Calculated properties

compound; symmetry; case; method; work function φ [eV]
Pd17In4Se4; I4/m; (110) surface; DFT (r2SCAN); 4.82